{"formula": "Er10Pb4C3", "sg": "I4/mmm", "xc": "r2SCAN meta-GGA", "enthalpy of formation [eV/atom]": -0.75}
{"formula": "Sc2TiC3", "sg": "P-3m1", "case": "(01-11) surface", "xc": "r2SCAN meta-GGA", "workfunction [eV]": 2.92}
{"formula": "monoclinic Li₃Mn₅Ni₅Ge₅", "sg": "C2", "xc": "r2SCAN meta-GGA", "largest atom-resolved magnetic moment [μ_B]": 3.67, "spontaneous magnetization [T]": 0.93, "spin polarization ratio at the Fermi energy (absolute value) [%]": 34, "energy gain of the FM state over the most stable alternative spin configuration [meV per magnetic atom]": 125}
{"formula": "Cs4Si4Te3Se7", "sg": "Cc", "xc": "r2SCAN+rVV10", "lattice thermal conductivity along the most conductive direction at 300 K (BTE, r2SCAN) [W/(m·K)]": 0.30}
{"formula": "cubic ordered In₀.₇₅Al₀.₂₅P", "sg": "P4̄3m", "xc": "G0W0 from r2SCAN", "N_v*K* (holes, G_0W_0)": 2.6, "single-shot GW effective mass of holes in the lightest direction [m_e]": 0.69, "m_h* (G0W0, heaviest direction) [m_e]": 0.69, "assured hole Fermi-surface complexity factor N_v*K* at the G₀W₀ level": 2.6, "assured DOS mass m_d* for holes from G₀W₀ [m_e]": 1.31}
{"formula": "WO3", "sg": "P3", "case": "(11-20) surface", "xc": "r2SCAN meta-GGA", "specific surface energy [J m-2]": 0.60}
{"formula": "tetragonal NaLa₃In₂Se₈", "sg": "I4̄2d", "xc": "r2SCAN meta-GGA", "total magnetic moment per atom [μ_B/atom]": 0.00}
{"formula": "triclinic Li₂Cd₃SiTe₆", "sg": "P1", "xc": "r2SCAN meta-GGA", "enthalpy of formation [eV/atom]": -0.58}
{"formula": "Be2GeO4", "sg": "R-3", "xc": "a learned potential, quasi-harmonic to first order, on a structure that the potential relaxed and DFT didn't", "average linear thermal expansion coefficient at 300 K (machine-learning potential) [ppm/°C]": 2.7, "MLIP-predicted mean CLTE, 300 K to 1000 K [ppm/°C]": 5.2, "thermodynamic Grüneisen parameter at 300 K computed with a machine-learned interatomic potential": 0.55, "thermal pressure coefficient at 300 K from a machine-learning potential [MPa/K]": 1.42, "axial thermal expansivity along a at T = 300 K using a machine-learned force field [ppm/°C]": 2.5, "b-axis CTE at 300 K (ML potential) [ppm/°C]": 2.5}
{"formula": "tetragonal ScCuSi₂As₄", "sg": "I4̄", "xc": "r2SCAN meta-GGA", "total magnetic moment per atom [μ_B/atom]": 0.00}
{"formula": "LiAlW7Si13N28", "sg": "R3", "case": "temperature: 300", "xc": "r2SCAN meta-GGA", "four-phonon scattering rate of heat-carrying phonons normalized to their total rate at 300 K (Boltzmann equation, r2SCAN functional) [%]": 2.8, "mean free path above which phonons carry half of the heat at 300 K (Boltzmann transport, r²SCAN) [nm]": 349.2}
{"formula": "hexagonal Na₃BaCa₃(101̄2) slab", "sg": "P6̄m2", "xc": "r2SCAN meta-GGA", "specific surface energy [J m-2]": 0.36}
{"formula": "Na3Zr4Se7", "sg": "C2/m", "xc": "r2SCAN meta-GGA", "volume [Å3/atom]": 21.9}
{"formula": "rhombohedral ordered GaSe₀.₅S₀.₅", "sg": "R3m", "xc": "r2SCAN meta-GGA", "shear modulus [GPa]": 16, "Young's modulus E [GPa]": 38}
{"formula": "tetragonal SnBi₄Sb₄Se", "sg": "I4", "xc": "r2SCAN+rVV10", "remark": "only rough, in a semimetal", "plasma frequency anisotropy ω_p,mid/ω_p,max along the principal axes": 1}
{"formula": "cubic CuSb₂", "sg": "Fm3̄m", "xc": "r2SCAN+rVV10", "enthalpy of formation [eV/atom]": 0.20}
{"formula": "tetragonal MnFeSi₄", "sg": "P4/mmm", "xc": "r2SCAN+DMFT at 600 K with a fixed double counting, paramagnetic, with an assumed rate for phonons", "remark": "with mostly assumed scattering", "DMFT resistivity at 600 K [micro-ohm cm]": 121, "thermopower at 600 K from DMFT [μV/K]": -6}
{"formula": "zinc-blende ZnTe", "xc": "r2SCAN meta-GGA", "enthalpy of formation [eV/atom]": -0.57, "experimental value": "formation enthalpy = -117.6 kJ/mol"}
{"formula": "VW2Si6", "sg": "I4/mmm", "case": "(103) surface", "xc": "r2SCAN meta-GGA", "workfunction [eV]": 5.07}
{"formula": "orthorhombic Ag₃SbO₄", "sg": "Pmn2₁", "xc": "HSE06 hybrid DFT", "enthalpy of formation [eV/atom]": -0.53}
{"formula": "monoclinic Cs₂Ni₂W₃O₁₂", "sg": "C2/m", "xc": "r2SCAN+U", "volume [Å3/atom]": 15.6}
{"formula": "ferroelectric LiNbO3", "sg": "R3c", "xc": "r2SCAN meta-GGA", "shear modulus [GPa]": 67, "Young's modulus E [GPa]": 169, "experimental value": "shear modulus = 66.2 GPa (trigonal, single crystal, 293 K, Hill average of single-crystal constants, adiabatic, resonance), Young's modulus = 170 GPa"}
{"formula": "Na3VO4", "sg": "Pmn21", "case": "temperature: 300", "xc": "Boltzmann equation in PET-MAD, on a structure that the potential relaxed and DFT didn't", "relative coherence contribution to the lattice thermal conductivity at 300 K (BTE, machine-learned potential) [%]": 14.02, "four-phonon scattering fraction for heat-carrying phonons at 300 K (BTE, MLIP) [%]": 18.9, "MFP below which phonons contribute 50% of κ_lat at 300 K (ML potential, BTE) [nm]": 15.9, "lattice thermal conductivity along the a axis at 300 K from the Boltzmann transport equation with a machine learning interatomic potential [W/(m·K)]": 3.46, "κ_L along b at 300 K (BTE, MLIP) [W/(m·K)]": 2.61, "c-axis lattice thermal conductivity at 300 K from the Boltzmann transport equation with a machine-learned potential [W/(m·K)]": 3.77}
{"formula": "Si4TeO11", "sg": "R-3c", "xc": "r2SCAN meta-GGA", "incompressibility [GPa]": 64}